Computed values

Within PBEsol on HSE06 geometries, the As_N–V_Ga center in gallium(III) nitride (GaN) (charge -2, spin 1/2, about Cs symmetry, nucleus: Ga with 3 N at 1.95 to 1.97 Å and 1 As at 2.36 Å, 2.36 Å from the atom with the most spin, mean of 2 alike) (remark: the isotropic part lacks core polarization) is found to have an isotropic hyperfine parameter a(⁶⁹Ga) of 101 MHz and an axial hyperfine coupling constant b of ⁶⁹Ga (with A∥ = a + 2b) of 11.0 MHz.